DFT results

r2SCAN on HSE06 geometries predicts that C on O's site in monoclinic HfO2 (P21/c) (charge +3, spin 1/2, on the O site with 3 Hf at a mean 2.08 Å, about C1 symmetry, nucleus: O with 4 Hf at 2.07 to 2.30 Å, 4.16 Å from the atom with the most spin) has a nuclear quadrupole coupling constant of ¹⁷O of 0.79 MHz and a Voronoi atomic spin population ρ of 0.015 electrons.
r2SCAN on HSE06 geometries gives the Al(Si)–V(O) center in alpha-quartz O2Si (P3_221) (charge 0, spin 1/2, about C1 symmetry, nucleus: O with 1 Si at 1.59 Å and 1 Al at 1.67 Å, 3.9 Å from the atom with the most spin) (remark: this charge is never the stable one) a nuclear quadrupole coupling constant of ¹⁷O of -3.77 MHz and a Voronoi atomic spin population ρ of 0.025 electrons.
PBEsol on HSE06 geometries gives Y(Al) in α-Al2O3 (R-3c) (charge +1, spin 1/2, about C1 symmetry, nucleus: O with 4 Al at 1.87 to 2.01 Å, 2.49 Å from the atom with the most spin) (remark: the sign means little, as η is near 1) a nuclear quadrupole coupling constant of ¹⁷O of 1.06 MHz.